DFT results

Compound & Symmetry & System & Method & Result \\
\hline
Mg2VRh5B2 & P4/mbm & - & HSE & DOS within ~0.4 eV of EF 0.253 states/eV per atom; spin polarization P close to the Fermi level 16.32 %; max. atomic spin moment ms 1.233 μ_B \\
Ga2Al2N3As & Cm & neutral Ga vacancy (site 4 of 4), 32-atom cell & vdW-DF2 & DOS within ~0.4 eV of EF 0.084 states/eV per atom \\
SrIrZnGa & R3m & neutral Sr vacancy, 32-atom cell & GAM & DOS within ~0.4 eV of EF 0.495 states/eV per atom \\
Cu9Zn2Ge & P4/mmm & Cd replacing Zn, 1 in 8 & LDA & DOS within ~0.4 eV of EF 0.286 states/eV per atom \\
Mg4NbRh5 & P4/mmm & - & r²SCAN & DOS within ~0.4 eV of EF 0.529 states/eV per atom \\
Zr3Se4Te2 & - & S replacing Te in a sheet, 10% S & GGA-PBEsol & DOS within ~0.4 eV of EF 0.216 states/eV per atom \\
Mg2LaAs2 & P-3m1 & K substituting for La, 1 in 9 & GGA-PBEsol & DOS within ~0.4 eV of EF 0.325 states/eV per atom \\
Mg2CuAl & P4mm & Zn substituting for Mg (next to 1 Al, 4 Cu and 8 Mg), 1 in 16 & HSE & DOS within ~0.4 eV of EF 0.262 states/eV per atom \\
Ti2Ir2NiCuGa2 & P-4m2 & neutral Ti antisite on the Cu site, 32-atom cell & GGA-PBEsol & DOS within ~0.4 eV of EF 0.729 states/eV per atom \\
Pd3InSn2 & Cmcm & - & r²SCAN+SOC & DOS within ~0.4 eV of EF 0.436 states/eV per atom \\
Sc2BiTe & R3m & - & HSE03 & DOS within ~0.4 eV of EF 0.533 states/eV per atom \\
2H-NbSe2 & P63/mmc & - & SCAN & DOS within ~0.4 eV of EF 0.710 states/eV per atom \\
EuHgSnS4 & Ama2 & - & HSE & DOS within ~0.4 eV of EF 0.002 states/eV per atom; max. atomic spin moment ms 6.959 μ_B \\
YSb4Te7 & P-3m1 & Bi replacing Sb (3-fold site), 1 in 12 & r²SCAN+rVV10 & DOS within ~0.4 eV of EF 0.390 states/eV per atom \\
Ti4TaV3Si8 & Pmm2 & - & HSE & DOS within ~0.4 eV of EF 0.406 states/eV per atom \\
W3Mo4 & I4/mmm & - & SCAN+rVV10 & DOS within ~0.4 eV of EF 0.520 states/eV per atom \\
Ti2SnN & P63/mmc & - & AM05 & DOS within ~0.4 eV of EF 0.660 states/eV per atom \\
NbRu2Cu & P4/mmm & - & HSEsol & DOS within ~0.4 eV of EF 0.626 states/eV per atom \\
ordered SrMgSi0.5Ge0.5 & P4mm & neutral Mg vacancy, 24-atom cell & HSE & DOS within ~0.4 eV of EF 0.276 states/eV per atom \\
L12 TiAl3 & Pm-3m & Cr substituting for Ti, 1 in 8 & r²SCAN+rVV10 & DOS within ~0.4 eV of EF 0.478 states/eV per atom; spin polarization P close to the Fermi level 3.30 %; net magnetic moment of the simulation cell (spin only) 4.172 μ_B; max. atomic spin moment ms 3.211 μ_B \\
HfZr2Au2NiAl3 & Amm2 & - & HSEsol & DOS within ~0.4 eV of EF 0.304 states/eV per atom \\
Mn3CoSi4 & R3 & - & r²SCAN+rVV10 & DOS within ~0.4 eV of EF 0.483 states/eV per atom; spin polarization P close to the Fermi level -48.90 %; max. atomic spin moment ms 2.167 μ_B \\
Cr2Ir & Fd-3m & Cu replacing Cr, 1 in 16 & vdW-DF-cx & DOS within ~0.4 eV of EF 0.850 states/eV per atom \\
Hf3NbS8 & P-3m1 & Br replacing S (site 3 of 4), 1 in 24 & rVV10 & DOS within ~0.4 eV of EF 0.340 states/eV per atom \\